Simulation summary

Formula & Symmetry & System & Theory & Remark & Result \\
\hline
Sc2AlGaO6 & R3 & - & SevenNet-0 (machine-learned potential) & - & stiffness matrix element C44 77.03 GPa; highest Γ-point phonon frequency of the simulation cell 656.0 cm^-1; enthalpy of mixing ΔH_mix from the R3 end members Al3GaO6 and Sc3GaO6 16.94 meV/atom; Hill-averaged Poisson ratio 0.305; polycrystalline longitudinal sound velocity 7.989 km s⁻¹; transverse acoustic velocity v_T in polycrystalline form 4.232 km s⁻¹ \\
manganese selenide & Fm-3m & - & DFT (LDA) & doubtful & electronic density of states near the Fermi level (within about 0.2 eV) 0.755 states/eV per atom \\
HfSSe & P3m1 & 2D slab, 2 layers thick & PBE+D3(BJ) & - & energy of cleavage 0.43 J m-2 \\
cobalt & - & film, in (0001) orientation,, thickness t ≈ 12 Å & DFT-PBEsol & - & workfunction 5.09 eV \\
InGa2As2Sb & Cm & biaxially strained by -1% in the ordered crystal's own (001) plane & DFT-PBEsol & - & theoretical energy of the lowest unoccupied state relative to the highest occupied state 0.000 eV \\
Ti3Co2PtGeSi2 & Amm2 & - & DFT (LDA) & doubtful: it includes the strain energy of another functional's geometry & E_form -0.85 eV atom⁻¹ \\
zuktamrurite (iron diphosphide) & - & (010) face, thickness t = 8.5 Å & PET-OMat-S (machine-learned potential) & - & γ_surf 1.66 J m-2 \\
GaTeCl & Pnnm & 2D slab, 1-layer & PET-MAD-S 1.6+D3(BJ) (machine-learned potential) & - & energy of cleavage 0.23 J m-2 \\